DFT results

Q: What does ωB97M-V/SMD//B3LYP-D4 with no outer waters give for the aqueous [Ca(C₄H₄O₆)(H₂O)₅] complex (dodecahedral, singlet, ligand bound by 2 alcohol OH and 1 carboxyl O, protonated at coordinated alcohol O ×2; ligand, in any protonation state: L-tartrate)?
A: The Wiberg bond order from Ca to the ligand's carboxyl O is 0.07, the Wiberg bond order from Ca to the ligand's alcohol OH is 0.04, the lowest Wiberg bond order from Ca to water is 0.05 and the highest Wiberg bond order from Ca to water is 0.06.